| compound | space group | case | theory | remark | result |
|---|---|---|---|---|---|
| Y₂S₃ | Pnma | (010) surface plane, 5.7 Å film | GGA-PBEsol | - | surface energy 1.0 J m⁻² |
| Zn₄Ge₄TeSe₃ | P3m1 | - | vdW-DF3-opt2 | doubtful: the cell and its end members may not have kept one structure | mixing energy relative to ZnGeTe and ZnGeSe in the P3m1 structure 7.551 meV/atom |
| MnPdNiGa | I-4m2 | (100) surface, 3.8 Å film | r²SCAN+SOC | - | density of states N(E) averaged over approximately EF ± 0.2 eV 0.492 states/eV per atom; highest spin moment of any atom 4.251 μB; magnitude of the largest atomic orbital magnetic moment 0.008 μB |
| LaPdAuIn | R3m | (11-20) surface, 4.7 Å film | r²SCAN+SOC | - | WF 3.0 eV |
| W₂Pt₄Ni₃ | C2/m | - | WC | - | density of states N(E) averaged over approximately EF ± 0.2 eV 0.469 states/eV per atom |
| La₂Pd₂PAsO₂ | P4mm | neutral antisite As on the P sublattice, 32-atom cell, from the pure elements | GGA-PBEsol | - | energy of formation 0.2 eV |
| α-GaBr₂ | Pnna | - | HSE | - | theoretical bandgap 4.0 eV |
| X1-La₂SiO₅ | - | Hf substitutional on La (7-fold site), 1 in 8 | AM05 | - | net spin magnetization integrated over the cell 1 μB; highest spin moment of any atom 0.185 μB |
| IrCuIn₄ | Fmmm | neutral Ir vacancy defect, 24-atom cell | GGA-PBEsol | - | density of states N(E) averaged over approximately EF ± 0.4 eV 0.476 states/eV per atom |
| Ca₄Pt₃Ag | R3̄m | - | r²SCAN | - | unit-cell parameter a 4.966 Å; lattice parameter c 24.35 Å; D_calc 8.175 g/cm³; mean NN distance 2.989 Å; minimum atomic pair distance r_min 2.948 Å |
| ScAuAg | - | (100) film, about 9 Å thick, with Pd for the outermost Ag | HISS+SOC | - | density of states N(E) averaged over approximately EF ± 0.2 eV 0.539 states/eV per atom |
| SiGe | P2₁/m | (010) surface plane, 5.9 Å film, hydrogen-capped | LDA | - | IP 4.8 eV |
| BaSrRu2O6 | Imm2 | - | MACE-MPA-0 (machine-learned potential) | - | E_form -1.9 eV/atom |
| NaAgGa₂S₄ | I4̄ | neutral Ga vacancy defect (site 2 of 2), 32-atom cell | optPBE-vdW | - | theoretical largest gap near EF 1.650 eV; theoretical electronic gap between occupied and empty levels 0.000 eV |
| Ag₂Te₂S | C2/m | (010) surface plane, 6.4 Å film | HSE | - | WF 5.1 eV |
| Nb₄Mo₅ | P3̄m1 | - | r²SCAN | - | density of states N(E) averaged over approximately EF ± 0.4 eV 0.547 states/eV per atom |
| MnB₄ | Pnnm | - | r²SCAN | - | density of states N(E) averaged over approximately EF ± 0.2 eV 0.106 states/eV per atom; spin polarization ratio near the Fermi energy -22.14 %; highest spin moment of any atom 0.698 μB |
| HfZrGe₂ | Pmc2₁ | - | rev-vdW-DF2 | - | density of states N(E) averaged over approximately EF ± 0.2 eV 0.214 states/eV per atom |
| CsRb2BiF6 | R3 | Sb substituting for Bi, 1 in 4 | B3LYP | - | theoretical largest gap near EF 5.874 eV; theoretical electronic gap between occupied and empty levels 5.874 eV |
| PtCu₆Zn | P4/mmm | neutral antisite Pt on the Cu sublattice (site 1 of 2), 32-atom cell, from the pure elements | GGA-PBEsol | - | energy of formation -0.3 eV |
| Cu₂TiTe₃ | - | I substitutional on Te (next to 3 Cu and 2 Ti) in a sheet, 16.7% I | r²SCAN+SOC | - | density of states N(E) averaged over approximately EF ± 0.4 eV 0.573 states/eV per atom |
| NbRh₅In₄ | P4/mmm | (101) surface plane, 11.9 Å film | GGA-PBEsol | - | WF 4.1 eV |
| dittmarite-type KH₂CoPO₅ | - | neutral antisite P on the Co sublattice, 40-atom cell | r²SCAN+rVV10 | - | net spin magnetization integrated over the cell 8 μB; highest spin moment of any atom 2.439 μB |
| A15 Mo3Ge | Pm-3n | Co substituting for Mo, 1 in 24 | r²SCAN+rVV10 | doubtful | net spin magnetization integrated over the cell 2.307 μB |
| Al₂PSb | R3m | - | r²SCAN+D3(BJ)-ATM+SOC | - | theoretical min. direct gap 0.751 eV |
| In₇Te₁₀ | R32 | Bi substitutional on In (site 3 of 3), 1 in 14 | PET-OMat-S (machine-learned potential) | - | ΔE_sub 0.7 eV |
| BaPdS2 | - | (110) film, about 11 Å thick, with Sr for the outermost Ba | TASK | - | theoretical min. direct gap 0.742 eV |
| RhPtNiAl₃ | P4mm | - | r²SCAN | - | volume 13 Å^3/atom |
| Sr₂CuP₂O₈ | C2/m | - | HSEsol | not the ground state; doubtful | theoretical largest gap near EF 3.521 eV |
| BaMg6Zn4 | P-6m2 | - | HSEsol | doubtful | density of states N(E) averaged over approximately EF ± 0.4 eV 0.327 states/eV per atom |
| La₃YAg₄O₄ | I4mm | - | GGA-PBEsol | - | volume 20 Å^3/atom |
| Nb₂GaC | R3̄m | (112̄0) surface plane, 4.7 Å film | r²SCAN | - | WF 3.6 eV |